DFT results

Q: What does PET-OMat-S (machine-learned potential) give for the (100) surface of LaPd2Sb2 in P4/nmm (7.0 Å film)?
A: The surface formation energy is 0.72 J/m^2.

Q: What does revPBE+D3(BJ) give for a 2D sheet of SnSSe in No. 11 (2 layers)?
A: The ionisation energy is 5.96 eV.